Simulation summary

GGA-PBEsol run on C₂NbTa₂ (R3̄m) finished: bulk modulus B_0 = 281 GPa